First-principles data

We ran TASK on O vacancy with added N near the amorphous SiO2/amorphous InGaZnO4 interface (model 2) (at a depth of 1.3 Å in amorphous InGaZnO4 from interface 2) (remark: one site in one model; one charge is only metastable; the glass itself may hold the carrier; the passivant doesn't stay bonded at the defect; includes a wider rearrangement of the stack; an unsure charge correction; the same calculation in HSE06 missed its lab check) and found that its (+4/+3) charge transition level above the VBM of amorphous InGaZnO4 is -0.13 eV.
When C substituting for O, with F added, near the a-Al2O3/a-InGaZnO4 interface (at a depth of 6.3 Å in amorphous InGaZnO4 from interface 2) is calculated with TASK (remark: one site in one model; the glass itself may hold the carrier; includes a wider rearrangement of the stack; the same calculation in HSE06 missed its lab check), the (+4/+3) charge transition level above the VBM of amorphous InGaZnO4 is 0.82 eV.
We ran DFT-r2SCAN on an O vacancy near the interface of amorphous HfO2 on amorphous InGaZnO4 (6.3 Å into the amorphous InGaZnO4 from interface 1, at a site bonded to 2 Ga + 1 In) (remark: one site in one model; one charge is only metastable; the glass itself may hold the carrier; a nearby site is lower; a lower state of another sort isn't counted; not converged with the cell's size; a lower structure may be missing; the same calculation in HSE06 missed its lab check) and found that its (+2/+1) charge transition level above the VBM of amorphous InGaZnO4 is 2.20 eV.